First-principles data

At the transition-state theory on rev-vdW-DF2//r²SCAN+rVV10 (no better than guessing on published processes) level, the initial uptake of Mo(CO)6 after the inhibitor trimethylamine (100 Pa; a layer with a one-molecule gap in each cell wherever it stays) on bare W(110) versus amorphous Si3N4 with 4.3 NH2 and 4.3 NH per nm² (precursor at 10 Pa) (remark: this method missed its lab check on sticking probabilities; first steps on ideal surfaces, not a film's selectivity; one patch of a glass that a learned potential made; the slab has a lower form; this approach missed its lab check on selectivity; uptake on W(110) may be too high) shows a base-10 logarithm of the uptake rate on W(110) relative to Si3N4 at 150 °C of 13.2, a base-10 logarithm of the uptake rate on W(110) relative to Si3N4 at 250 °C of 11.5 and a base-10 logarithm of the uptake rate on W(110) relative to Si3N4 at 350 °C of 10.3.